{"formula": "the gas-phase dissociation Ir(CO)3(NO) → Ir(CO)2(NO) + CO", "xc": "ωB97M-V//ωB97X-D3(BJ)", "remark": "not checked against measurements", "bond dissociation energy at 0 K [eV]": 1.24}
{"formula": "atomic F adsorbed on fluorinated rutile SnO2(110), with 4.7 terminal F and 4.7 bridging F per nm²", "case": "0.78 adsorbates per nm²", "xc": "RPBE-D3//r2SCAN+rVV10", "remark": "not checked against measurements; depends on the slab's thickness", "adsorption energy (negative if bound) [eV]": -0.23, "adsorption energy (against half a free F2 molecule) [eV]": 0.74}
{"formula": "gas-phase ion-pair formation e⁻ + TaEt → Ta⁺ + C2H5⁻ + e⁻", "xc": "B2GP-PLYP-D3(BJ)//ωB97X-D3(BJ)", "remark": "not checked against measurements; an atom's spin-orbit lowering may be too small", "thermochemical threshold energy at 0 K [eV]": 10.28}
{"formula": "dissociative ionization of gas-phase TaCl4I by electron impact to give TaCl3I⁺ + Cl + 2e⁻", "xc": "CCSD(T)//ωB97X-D3(BJ)", "remark": "not checked against measurements", "thermochemical threshold energy at 0 K [eV]": 10.51}
{"formula": "AlCl3 on the 0.25 ML fcc-O (2×2) precovered Ir(111) surface", "case": "molecular adsorption, coverage 0.98 nm⁻²", "xc": "r2SCAN+rVV10", "remark": "not checked against measurements", "adsorption energy (against half a free Al2Cl6 molecule) [eV]": -1.61}
{"formula": "wurtzite Al0.67Sc0.33N with B on 4.17% of the cation sites", "case": "stress-free, one quasi-random Al30Sc16B2N48 cell, uniform polarization reversal through the layered hexagonal structure", "xc": "HSE06 on r2SCAN+rVV10 geometries", "theoretical band gap (at the transition state) [eV]": 2.88}
{"formula": "single Ru atom on a pristine 2D GaSe sheet, one monolayer thick and freestanding", "case": "relaxed adsorbed position, 64 atoms per periodic cell of the sheet", "xc": "r2SCAN+rVV10", "highest filled level relative to the vacuum (on the atom's side) [eV]": -4.36, "lowest empty level relative to the vacuum (on the atom's side) [eV]": -3.58}
{"formula": "gallium-doped Hf0.5Zr0.5O2 in the polar Pca2_1 phase, Ga on 6.25% of cation sites with compensating V_O on 1.56% of O sites", "case": "εxx = εyy = +3% referred to the polar phase's (001) plane, this phase's own lowest-energy orientation, one SQS realization, Hf15Zr15Ga2O63", "xc": "PBEsol", "remark": "not checked against measurements", "shortest edge of the pseudocubic cell [Å]": 4.935, "middle edge of the pseudocubic cell [Å]": 5.174, "longest edge of the pseudocubic cell [Å]": 5.392}
{"formula": "an O vacancy with added S near the interface of amorphous HfO2 on amorphous In2O3", "case": "0.6 Å into the amorphous In2O3 from interface 1", "xc": "HISS", "remark": "one site in one model; a lower structure may be missing; includes a wider rearrangement of the stack; not checked against measurements", "binding energy (positive if bound) relative to a free S atom (charge +2 before and after) [eV]": 2.37}
{"formula": "free pair of neutral argon and tin atoms", "case": "lowest-lying state found, measured from the free-atom dissociation limit", "xc": "scalar-relativistic Hartree-Fock", "remark": "not checked against measurements", "interaction energy (0.25 Å apart) [eV]": 9408.8, "interaction energy (0.3 Å apart) [eV]": 6290.1, "interaction energy (0.35 Å apart) [eV]": 4262.7, "interaction energy (0.4 Å apart) [eV]": 2996.7, "interaction energy (0.45 Å apart) [eV]": 2178.3, "interaction energy (0.5 Å apart) [eV]": 1629.1}
{"formula": "H-passivated Si(001)-(2×1) with nonrebonded SB step edges", "case": "reaction H* + H* → H2(g) (recombinative desorption) at two neighbouring atoms of a step's edge (Si-H and Ge-H), 4.73 nm² slab cell", "xc": "HSE06-D3(BJ)//r2SCAN+rVV10 with a ωB97M-V cluster correction", "remark": "r2SCAN+rVV10 missed its lab check on barriers; a spin crossing wasn't calculated; a state with two lone dangling bonds may have a lower, spin-polarized form", "activation barrier [eV]": 2.49, "reverse barrier (from the adsorbed products) [eV]": 0.21}
{"formula": "gaseous RhCp(N2)⁻", "case": "doublet, anion of: (cyclopentadienyl)(dinitrogen)rhodium", "xc": "ωB97X-D3(BJ)", "Hirshfeld charge on the Rh atom [e]": -0.01, "Hirshfeld charge on the cyclopentadienyl ligand [e]": -0.66, "Hirshfeld charge on the dinitrogen ligand [e]": -0.33, "Hirshfeld spin population on the Rh atom": 0.84, "Hirshfeld spin population on the cyclopentadienyl ligand": 0.13, "Hirshfeld spin population on the dinitrogen ligand": 0.03}
{"formula": "SiC", "sg": "F-43m, no. 216", "case": "Al_C at the (110) APB, after shear displacement parallel to the boundary plane, starting from the ideal structure, defect charge q = -1", "xc": "r2SCAN", "remark": "not checked against measurements; the reference site may not be converged", "segregation energy (on the site nearest the fault plane, negative if bound) [eV]": -3.913}
{"formula": "clean molybdenum (110) surface", "case": "reaction [C4H9S]* + Mo(NtBu)2(NMe2)2 → NMe2* + [C4H9S]Mo(NtBu)2(NMe2) (Mo(NtBu)2(NMe2)2 = bis(tert-butylimido)bis(dimethylamido)molybdenum) at a full inhibitor layer of butanethiol (bound by BuSH → C4H9S* + ½ H2; 5.9 per nm²), less one molecule per cell,, lateral cell area: 1.54 nm²", "xc": "r2SCAN+rVV10", "remark": "not checked against measurements; an inhibitor lifts off the surface, over an unknown barrier; from a constrained structure, not a true saddle; its electronic state is in doubt", "activation barrier (from the adsorbed state) [eV]": 6.33}
{"formula": "Cl-covered Si(111)", "case": "reaction GeH4(g) + Cl* → GeH3* + HCl(g) (exchange with a surface group; the two bonds swap partners) at a surface Si atom, 1.15 nm² cell", "xc": "HSE06-D3(BJ)//r2SCAN+rVV10", "remark": "its k-points omit Γ, so the gap may be too wide", "lowest unoccupied level of the slab (after the step, with any gaseous product gone, relative to vacuum) [eV]": -4.50}
{"formula": "ordered Hf0.5Zr0.5O2", "sg": "P21, no. 4", "case": "B replacing Zr, ordered alloy", "xc": "r2SCAN with HSE06 band edges + a polaron self-interaction correction", "remark": "such peaks were too low in GaN; this method missed its lab check on levels", "emission peak if radiative (electron capture at charge 0) [eV]": 3.38}
{"formula": "amorphous In-Ga-Sn-Zn oxide (In:Ga:Sn:Zn = 2:1:1:2)", "xc": "r2SCAN", "remark": "a learned potential made the glass; not checked against measurements; sensitive to soft modes", "ionic part of the static dielectric constant": 11.1}
{"formula": "a single Cu adatom on two layers of pseudomorphic Ru on Rh(111)", "xc": "transition-state theory on PBEsol", "remark": "not checked against measurements; the added element's arrangement is assumed; only a scale, as the barrier is under 3 kT", "rate per path of hopping in the easiest direction (250 °C) [s⁻¹]": 1.5e+11, "rate per path of hopping in the easiest direction (400 °C) [s⁻¹]": 2.7e+11}
{"formula": "Pt5ZnAs", "sg": "P4/mmm, no. 123", "case": "r2SCAN-optimized geometry", "xc": "r2SCAN+SOC + Boltzmann transport with a constant mean free path", "remark": "the same calculation in r2SCAN missed its lab check", "apparent carrier density from the size of the mean Hall coefficient at 295 K [×10²² cm⁻³]": 1.01, "Hall mobility at 295 K per nm of mean free path [cm²/(V s)]": 3.69}
{"formula": "gaseous WHF2⁻", "case": "triplet, anion of: difluorohydridotungsten", "xc": "PBE0-D3(BJ)//ωB97X-D3(BJ)", "remark": "a ground state's spin is unsure", "electronic energy of the quintet relative to the triplet [eV]": 0.01}
{"formula": "Pca2_1 HfO2 (001) slab in vacuum (6 cation layers)", "case": "polar axis [001], coverage of 2 H2O per 26 Å² on each face, with 1 H⁺ per 26 Å² shifted from the positive face to the negative face", "xc": "PBEsol on r2SCAN+rVV10 geometries", "remark": "not checked against measurements", "surface energy (mean of both faces, relative to the crystal and free H2O at 0 K) [J/m²]": -0.29, "energy relative to the bulk monoclinic (P21/c) phase and free H2O at 0 K [meV per cation]": -20.0, "energy of the crystal that it was cut from relative to the bulk monoclinic (P21/c) phase [meV per cation]": 60.0}
{"formula": "amorphous InGaZnO4 quenched at 3 K/ps", "case": "O atom (bonded to 2 Ga and 1 Zn; 3.25 Å from the defect) at an O vacancy holding one H (charge -1; as H on metal; the missing O was bonded to 1 In, 1 Ga and 2 Zn; nearest metals Ga at 1.2 Å, Ga at 1.7 Å, Ga at 2.8 Å, Zn at 3.0 Å and In at 3.3 Å)", "xc": "LAK on r2SCAN geometries", "remark": "such values missed their lab check; a learned potential made the glass; it may ionize in a larger cell; metals trap two of the electrons, and in HSE06 such forms are almost never as stable as charge +1", "quadrupole coupling C_Q of ¹⁷O [MHz]": 4.75}
{"formula": "periclase (MgO)", "case": "vanadium replacing Mg, charge state 0, 3 unpaired spins, defect concentration 1e20 cm⁻³", "xc": "PBEsol (partly with r2SCAN force constants) + T-matrix and Boltzmann transport", "remark": "the same calculation in r2SCAN missed its lab check; leaves out scattering by the defect's spin or reorientation", "lattice thermal conductivity at 200 K [W/(m K)]": 75.4, "lattice thermal conductivity at 400 K [W/(m K)]": 35.8, "lattice thermal conductivity at 600 K [W/(m K)]": 22.7}
{"formula": "clean platinum (111) surface", "case": "reaction SiMe3(NMe2) → C5H14NSi* + H* (by C-H scission; SiMe3(NMe2) = (dimethylamino)trimethylsilane), lateral cell area: 1.07 nm²", "xc": "RPBE//r2SCAN+rVV10", "remark": "r2SCAN+rVV10 missed its lab check on barriers; its electronic state is in doubt", "activation barrier (from the adsorbed state) [eV]": 0.87, "transition-state energy (relative to the separated reactants) [eV]": 1.43}